First-principles data

With PET-OMAD-S+D3(BJ) (machine-learned potential), we obtain for orthorhombic ordered Mg0.5Cd0.5Se0.25Te0.75 in No. 38 a B0 of 44 GPa.

With PET-OMat-S (machine-learned potential), we obtain for tetragonal Ag2 Be1 S4 Sn1 in No. 82 a B0 of 60 GPa.

Calculations on Cs2Mg2KTlTe4 in Cm with PET-OMAD-S (machine-learned potential) yield a B0 of 13 GPa.

With MACE-MPA-0 (machine-learned potential), we obtain for cubic Ca1 Cu3 Ge4 O12 in No. 204 a B0 of 186 GPa.

Calculations on trigonal Gd2 In1 Pd6 in No. 164 with MACE-MPA-0 (machine-learned potential) yield a B0 of 95 GPa.

With PET-OMAD-S (machine-learned potential), we obtain for tetragonal Cu1 Ru2 Ti3 in No. 123 a B0 of 172 GPa.

With PBEsol, we obtain for monoclinic ordered InP0.6As0.4 in No. 5 a B0 of 62 GPa.

With SevenNet-0 (machine-learned potential), we obtain for rhombohedral Fe1 Mo3 Ta2 in No. 166 a B0 of 199 GPa.

Calculations on BaSrAg2Zn2 in P-3m1 with PET-OMAD-S (machine-learned potential) yield a B0 of 38 GPa.

With PBEsol, we obtain for trigonal Cu9 Li1 Ni2 in No. 164 a B0 of 158 GPa.

With r2SCAN, we obtain for SrAcO2I in I4mm a B0 of 36 GPa.

Calculations on trigonal Co3 Mo1 Si5 in No. 156 with PBEsol yield a B0 of 201 GPa.

Calculations on BaV2F12 in P1 with PET-MAD-S 1.6+D3(BJ) (machine-learned potential) yield a B0 of 17 GPa.

Calculations on Sc2TiRh3 in P4/mmm with MACE-MPA-0 (machine-learned potential) yield a B0 of 144 GPa.

With r2SCAN, we obtain for orthorhombic Ag1 Au1 In1 Y1 in No. 44 a B0 of 94 GPa.

Calculations on triclinic ordered In0.5Al0.5As0.25Sb0.75 in No. 1 with PBEsol yield a B0 of 51 GPa.